| crystal | symmetry | method | remark | energy of mixing from Ba4PI5 and Ba4PBr5 in the C2/m structure [meV/atom] |
|---|---|---|---|---|
| Ba4PI2Br3 | Cm | r²SCAN0 | doubtful: it includes the strain energy of another functional's geometry | 11.43 |